K₂BaGa₄Si₈Te₂₄ [#89] | HSE06 | calculated bandgap energy 0.97 eV
K₂MgSiTe₄ [#121], point defect V_Te | the study of a defect in HSE06 (with r2SCAN's lattice and size correction) | donor level below the CBM (HSE06) 1.03 eV | HSE06 energy separation between the deepest anion vacancy level and the nearer band edge 1.03 eV
Mg₁₂Zn₃GaSe₁₆ [#160] | HSEsol | calculated energy gap including spin-orbit interaction 1.34 eV | density 3.76 g/cc | energy relative to competing phases 66 meV/atom
Cd₃ZnTe₄ [#121] | HSE06+D3 | magnetic moment 0.00 Bohr magnetons per atom
Mg₂V₂O₇ [#15] | r2SCAN | magnetic moment 0.00 Bohr magnetons per atom
CsBa₂La₄Al₃Ti₂Ta₂O₂₂ [#14] | r2SCAN | enthalpy of formation -3.41 eV/atom
Mn₂CoBe₃ [#194] | r2SCAN | mean atomic volume 9.9 A^3/atom
BiAsO4 [I41/amd] | HSE06 | magnetic moment 0.00 Bohr magnetons per atom
ZrInB [#164] | r2SCAN | mean atomic volume 16.8 A^3/atom
NaU2Hf4P7 [P-6m2] | the Hubbard-I limit (on PBEsol, with multiplets scaled as the lanthanides' are) | valency of the f-element ion within the Hubbard-I approximation 4 | energy to transfer an electron from the valence band to the f shell (Hubbard-I) 0.1 eV
SnGe₂ (0 1 5) surface [#74] | r2SCAN | work function Φ 4.71 eV
La₁₆Rh₁₅In₈B [#44] | PBEsol | G 27 GPa | tensile modulus 73 GPa